DFT results

MS-B86bl run on Hg1 S1 Se2 Zn2 (P3m1) (remark: doubtful: the gap is so narrow that the bands may be inverted) finished: electron effective mass = 0.05 m_e
r²SCAN+SOC run on Au1 C1 Nb2 (R-3m) finished: formation energy = -0.51 eV/atom
DFT-LDA run on SrCd2Ga2 (I4/mmm) finished: density of states within about 0.2 eV of the Fermi level = 0.347 states/eV per atom
DFT-LDA run on Ge1 Si3 (P3m1), pressure: 2 GPa finished: volume = 20.0 Å³/atom